PBEsol on HSE06 geometries run on InGaZnO4 (space group P2/m), Hf on In's site next to Li on Zn's site, Ga and Zn ordered in rows, charge +1, spin 1/2, on the In site with 6 O at a mean 2.19 Å, about C1 symmetry, nucleus: Li with 5 O at 1.93 to 2.23 Å, part of the defect, 2.14 Å from the atom with the most spin finished: isotropic hyperfine constant a(⁷Li) = -1.36 MHz, anisotropic ⁷Li hyperfine constant b (A∥ = a + 2b) = 1.11 MHz, ⁷Li quadrupolar coupling constant CQ = -0.07 MHz, Voronoi spin population of the atom = -0.002 electrons
r2SCAN on HSE06 geometries run on MgO (space group Fm-3m), Li on Mg's site next to a vacancy of Mg, charge -1, spin 1, about C2v symmetry, nucleus: Li with 6 O at 2.08 to 2.24 Å, part of the defect, 2.22 Å from the atom with the most spin finished: isotropic hyperfine constant a(⁷Li) = -1.37 MHz, anisotropic ⁷Li hyperfine constant b (A∥ = a + 2b) = -0.93 MHz, ⁷Li quadrupolar coupling constant CQ = 0.02 MHz, Voronoi spin population of the atom = -0.007 electrons
r2SCAN on HSE06 geometries run on GaN, Mn incorporated on the Ga sublattice paired with Li incorporated on the Ga sublattice, charge +1, spin 1/2, about Cs symmetry, nucleus: Li with 3 N at 1.93 to 2.11 Å, part of the defect, 3.01 Å from the atom with the most spin (remark: the ground state is unsure; may not be the lowest state of this charge; may be spin-contaminated) finished: isotropic hyperfine constant a(⁷Li) = 10.0 MHz, anisotropic ⁷Li hyperfine constant b (A∥ = a + 2b) = -2.38 MHz, ⁷Li quadrupolar coupling constant CQ = 0.34 MHz, Voronoi spin population of the atom = -0.015 electrons
PBEsol on HSE06 geometries run on wurtzite AlN (space group P63mc), Ge on Al's site next to Li on Al's site, charge +1, spin 1, about C1 symmetry, nucleus: Li with 4 N at 1.90 to 2.30 Å, part of the defect, 2.17 Å from the atom with the most spin (remark: the ground state is unsure) finished: isotropic hyperfine constant a(⁷Li) = -5.12 MHz, anisotropic ⁷Li hyperfine constant b (A∥ = a + 2b) = -1.11 MHz, ⁷Li quadrupolar coupling constant CQ = 0.30 MHz, Voronoi spin population of the atom = 0.063 electrons